Simulation summary

PBEsol on HSE06 geometries run on zinc-blende BN, point defect H_i, charge 0, spin 1/2, about C3v symmetry, nucleus: B with 4 N at 1.52 to 1.57 Å, 3.04 Å from the atom with the most spin, mean of 3 alike finished: isotropic ¹¹B hyperfine coupling constant = -2.38 MHz, A_dip(¹¹B) (A∥ = A_iso + 2A_dip) = 0.98 MHz, boron-11 quadrupole coupling constant (QCC) = 0.22 MHz, Voronoi atomic spin population ρ = 0.003 electrons